HSE06 predicts that KCsLi2S2 (P4mm) has a computed VBM–CBM gap of 3.5 eV.

GGA-PBEsol gives K₃Sc₃Te₅Se (Cm, monoclinic) a polycrystalline longitudinal elastic wave velocity vl of 3.724 km/s, a transverse elastic wave velocity in the polycrystal of 2.159 km/s and a ΘD (elastic) of 228.8 K.

r²SCAN predicts that ScAu5 (P-62m) (remark: doubtful: the average over energy may be far from the value at the Fermi level itself, and can even change the other way) has an electronic density of states near the Fermi level (within about 0.2 eV) of 0.489 states/eV per atom.

GGA-PBEsol gives Mg2PN3 (Cmc21) (+0.5% uniaxial strain along [001]) a strain energy Es of 0.118 meV per atom and an axial stress under uniaxial loading (tensile positive) of 0.702 GPa.

sX-LDA predicts that alpha-oxygen (at 4.5 GPa) has a total magnetic moment per atom of 1.0 μB/atom.

r2SCAN+SOC gives Cd₂ZnTe₃ (P3m1, trigonal) an average volume per atom of 33 Å^3/atom.

PET-MAD-S 1.6 (machine-learned potential) predicts that Fr₂PIBr₄ (I4mm, tetragonal) has a C44 of 8.75 GPa, a highest Γ-point phonon frequency of the simulation cell of 316.1 cm-1, an enthalpy of mixing ΔH_mix from the I4mm end members Fr₂PBr₅ and Fr₂PI₅ of 11.69 meV per atom, a Poisson's ratio (Hill) of 0.307, a polycrystalline longitudinal elastic wave velocity vl of 2.118 km/s and a transverse elastic wave velocity in the polycrystal of 1.117 km/s.

vdW-DF3-opt2 gives Ba2SeH2 (I4/mmm) an average volume per atom of 24 Å^3/atom.